Calculated properties

orthorhombic Fe₃PtB₄ (space group Imm2); DFT (PBEsol); average DOS within approximately ±0.4 eV of the Fermi level 0.640 states/eV per atom; spin polarization P close to the Fermi level -55.30 %; largest atomic spin magnetic moment 1.280 Bohr magnetons
trigonal Co₅Pd₄Ni (space group P3m1), Pt replacing Co (site 3 of 5), 20% Pt doping; BEEF-vdW; average DOS within approximately ±0.4 eV of the Fermi level 1.112 states/eV per atom; spin polarization P close to the Fermi level -65.21 %; net μ_spin per cell 9.599 Bohr magnetons; largest atomic spin magnetic moment 1.985 Bohr magnetons
orthorhombic YSc₆GaN₈ (space group Pmm2), neutral vacancy on the Sc sublattice (site 2 of 6), 32 atoms per supercell, pure elements as reference; HSE06 hybrid DFT (remark: doubtful: it includes the strain energy of another functional's geometry); ΔEf 11.23 eV
rhombohedral Mo₂W₂Cr₉ (space group R3m); r2SCAN-L (remark: doubtful: it includes the strain energy of another functional's geometry); excess enthalpy over a mechanical mixture of R3̄m W₄Cr₉ and R3̄m Mo₄Cr₉ 0.285 meV/atom
tetragonal MnAuAg(100) surface (space group I4mm), 5.0 Å thick film; r2SCAN meta-GGA; work function φ 3.99 eV
Pt3Ni (space group Pmmm), (110) surface, 4.4 Å film; HSE12 (remark: doubtful: it includes the strain energy of another functional's geometry); surface energy 1.56 J/m^2
tetragonal LaIrPdGa₂(100) surface (space group P4/nmm), 6.4 Å thick film; r2SCAN+SOC; surface energy 1.23 J/m^2
monoclinic ordered Sn₀.₁₈₇₅Ge₀.₈₁₂₅ (space group Cm), neutral vacancy on the Ge sublattice (site 7 of 13), 48-atom cell, Sn-rich growth conditions; r2SCAN meta-GGA (remark: doubtful: a label or description may not fit the structure that was computed); ΔEf 2.36 eV
monoclinic Ti₃Nb₂C₄(001) surface (space group C2/m), 13.1 Å thick film; r2SCAN+SOC; average DOS within approximately ±0.2 eV of the Fermi level 0.499 states/eV per atom
K2NiF4-type K₂ZnF₄, neutral vacancy on the Zn sublattice, supercell of 35 atoms; r2SCAN meta-GGA; computed largest spacing between adjacent energy levels near the Fermi level 5.756 eV; computed E_LUMO − E_HOMO 0.000 eV
Fe2Pt2Ni5, (100) film, about 12 Å thick (on the ordered crystal's own axes); DFT (PBEsol); average DOS within approximately ±0.2 eV of the Fermi level 1.141 states/eV per atom; spin polarization P close to the Fermi level -68.80 %; largest atomic spin magnetic moment 2.802 Bohr magnetons
cubic Ru₅Pt₃Al₈ (space group Pm3̄m); LAK (remark: doubtful); reflectance R at λ = 589 nm 42.96 %; optical constant n at 589 nm 2.791; k at 589 nm 2.281